Computed values

CuInCl4 in I-4
functional: DSH
theoretical band gap: 5.16 eV

delafossite YCuO2 in R-3m, +0.8% biaxial strain in the (0001) plane
functional: GLLB-SC
theoretical band gap: 4.95 eV
lab value: unstrained YCuO2 (phase not stated): optical gap 3.5 eV

tetragonal HfTi2Pt4Sb4 in I-42m
functional: HSE06 hybrid DFT
theoretical band gap: 1.55 eV

hexagonal NiAu3 in P63/mmc
functional: HSEsol
theoretical band gap: 0.00 eV

cubic Ba2LuPO6 in Fm-3m, under biaxial strain of -0.8% in the (001) plane
functional: optPBE-vdW
theoretical band gap: 4.23 eV

tetragonal RbNaMgSe2 in I-4m2
functional: HSE06 hybrid DFT
theoretical band gap: 2.90 eV

orthorhombic Pd5Mg in Cmmm
functional: HSE06 hybrid DFT
theoretical band gap: 0.00 eV

orthorhombic MgLaAgGe2 in F222
functional: OFR2
theoretical band gap: 0.00 eV

rhombohedral TiSTe in R-3m
functional: rev-vdW-DF2
theoretical band gap: 0.00 eV

trigonal TiPtTe4 in P-3m1
functional: HSE06+D3(BJ)
theoretical band gap: 0.00 eV

LaLuY2O6 in Pm, +0.5% uniaxial strain along [100]
functional: r2SCAN+rVV10+SOC
theoretical band gap: 4.35 eV

tetragonal VGeO4 in I-4
functional: HSE06 hybrid DFT
theoretical band gap: 2.76 eV